Within r2SCAN+D4, silicon telluride (Si2Te3) in P-31m is found to have a cell volume per atom of 28 Å³ per atom.
Within Boltzmann equation in r2SCAN, wurtzite-stannite copper cadmium germanium sulfide in Pmn21 is found to have a wave-like tunneling fraction of the lattice thermal conductivity at 300 K from the Boltzmann transport equation with r2SCAN of 2.77 %, a r2SCAN Boltzmann-transport lattice thermal conductivity anisotropy (highest/lowest direction) at 300 K of 1.29, a lattice thermal conductivity along the least conductive direction at 300 K (BTE, r2SCAN) of 3.78 W m⁻¹ K⁻¹, a mean relative phonon linewidth at 300 K (BTE, r2SCAN) of 2.71 % and a mean κ_lat at T = 300 K obtained by solving the phonon Boltzmann equation with r2SCAN force constants of 4.46 W m⁻¹ K⁻¹.
Within phonons alone in r2SCAN, at 300 K, η2-CuAl in C2/m is found to have a mean free path of conduction electrons at 300 K with the r2SCAN meta-GGA of 26.8 nm.
RbMoO(PO4)Cl in P4/nmm was studied in harmonic phonons (r2SCAN+U, with PBEsol+U's Born charges), where its r2SCAN+U frequency of the lowest zone-center optical mode (imaginary reported as negative) equals 15 cm-1, its ω_max(Γ) (r2SCAN+U, no LO-TO splitting) equals 1139 cm-1, its lowest phonon frequency at cell-doubling wave vectors (r2SCAN+U, negative if imaginary) equals 15 cm-1, its wavenumber of the largest imaginary mode at the r²SCAN+U level (written as negative, 0 if absent) equals 0 cm-1, its maximum phonon frequency (r2SCAN+U) equals 1167 cm-1 and its centroid of the r2SCAN+U phonon DOS equals 397 cm-1.
Au2SbS2 in C2/m was studied in a photodiode's simulation (drift-diffusion, with HSE06's gap and carriers and r2SCAN's spectrum), where its bandwidth-efficiency product (BEP) equals 0.00 GHz and its quantum efficiency under 980 nm illumination equals 0.00 %.
Within r2SCAN+rVV10, Sc4SbS2 in C2/m is found to have a bulk modulus K of 71 GPa.
Within Boltzmann equation in r2SCAN, cesium molybdenum nitride (Cs10Mo6N15) in R-3c is found to have a wave-like tunneling fraction of the lattice thermal conductivity at 300 K from the Boltzmann transport equation with r2SCAN of 42.18 % and a r2SCAN average phonon linewidth-to-frequency ratio at 300 K of 4.2 %.
Ca2PF in Pmmn was studied in DFT (r2SCAN), where its enthalpy of formation equals -2.4 eV atom⁻¹.
intermetallic TmSc2Bi in P4/mmm was studied in DFT (r2SCAN), where its enthalpy of formation equals -0.4 eV atom⁻¹.
rubidium yttrium oxide (RbYO2) in R-3m was studied in DFT (r2SCAN), where its calculated energy gap equals 4.2 eV.
MgAgAs-type TiPtGe was studied in r2SCAN+rVV10, where its r2SCAN-BTE phonon thermal conductivity at 300 K, maximised over all directions equals 28.87 W m⁻¹ K⁻¹.
TbInO3 in P63cm was studied in hybrid DFT (HSE06) (remark: 4f moments left out), where its magnetization M equals 0.0 Bohr magnetons per atom.
Within r2SCAN+rVV10, the (01-15) facet of yttrium scandium selenide (YScSe2) in R3m is found to have an E_surf of 0.9 J/m2.
Zn2TeSe in R3m was studied in Boltzmann equation in r2SCAN+rVV10, where its wave-like tunneling fraction of the lattice thermal conductivity at 300 K from the Boltzmann transport equation with r2SCAN equals 0.70 %, its r2SCAN Boltzmann-transport lattice thermal conductivity anisotropy (highest/lowest direction) at 300 K equals 1.06, its lattice thermal conductivity along the least conductive direction at 300 K (BTE, r2SCAN) equals 11.59 W m⁻¹ K⁻¹, its mean relative phonon linewidth at 300 K (BTE, r2SCAN) equals 1.05 %, its mean κ_lat at T = 300 K obtained by solving the phonon Boltzmann equation with r2SCAN force constants equals 12.08 W m⁻¹ K⁻¹ and its mean phonon thermal conductivity κ_ph at 300 K and 20 nm grain size calculated using r2SCAN with van der Waals corrections equals 2.99 W m⁻¹ K⁻¹.
Within Boltzmann equation in r2SCAN, lithium calcium germanate (Li2CaGeO4) in I-42m is found to have a wave-like tunneling fraction of the lattice thermal conductivity at 300 K from the Boltzmann transport equation with r2SCAN of 4.52 %, a r2SCAN Boltzmann-transport lattice thermal conductivity anisotropy (highest/lowest direction) at 300 K of 1.55, a lattice thermal conductivity along the least conductive direction at 300 K (BTE, r2SCAN) of 5.67 W m⁻¹ K⁻¹, a mean relative phonon linewidth at 300 K (BTE, r2SCAN) of 1.87 % and an average lattice thermal conductivity at 300 K (r2SCAN) of 7.74 W m⁻¹ K⁻¹.
Cu2NiTeO6 in Ibca was studied in r2SCAN+U, where its volumetric mass density equals 6.24 g/cm^3 and its formation energy with respect to competing phases equals 12 meV/atom.